| Crystal | Case | Functional | Remark | Classical capture barrier from the configuration-coordinate curves (electron capture at charge 0) [eV] |
|---|---|---|---|---|
| monoclinic HfO₂ | substitutional B impurity at the Hf site, N↑ − N↓ equivalent to 1 μB at q = 0 and 0 μB at q = -1 | DFT-HSE06 | it has rearranged away from the named sites; such barriers missed their lab check, and real ones can be far lower | 1.49 |